First-principles data

With r2SCAN+rVV10 shifted to the HSE06 gap, we obtain for OsC4O4Cl2 (C2/c, #15) a lowest photon energy with direct absorption coefficient α_dir ≥ 1 μm⁻¹ of 4.29 eV, a calculated onset–gap separation (E_onset − E_gap) of 0.07 eV, a lowest photon energy with direct absorption coefficient α_dir ≥ 10 μm⁻¹ of 4.54 eV, a direct-transition absorption coefficient α(589 nm) of 0.00 per μm and a limiting efficiency of a 0.5-micrometre-thick solar cell based on the direct absorption spectrum of 0.0 %.
Calculations on La3NiGaS7 (P6_3, #173) with r2SCAN shifted to the HSE06 gap yield a lowest photon energy with direct absorption coefficient α_dir ≥ 1 μm⁻¹ of 3.06 eV, a calculated onset–gap separation (E_onset − E_gap) of 0.14 eV, a lowest photon energy with direct absorption coefficient α_dir ≥ 10 μm⁻¹ of 3.13 eV, a direct-transition absorption coefficient α(589 nm) of 0.00 per μm and a limiting efficiency of a 0.5-micrometre-thick solar cell based on the direct absorption spectrum of 3.6 %.